Simulation summary

r2SCAN+rVV10 predicts that TiF4 adsorbed on bare C54-TiSi2(001) (coverage 0.64 per nm², intact) (remark: the thin slab distorts; the surface is metastable, as it has a lower form) has a closest bonding distance of adsorbate Ti to surface Si of 2.64 Å, a closest bonding distance of adsorbate F to surface Ti of 1.96 Å and a largest Ti-F bond length change, adsorbed minus free molecule of 0.270 Å.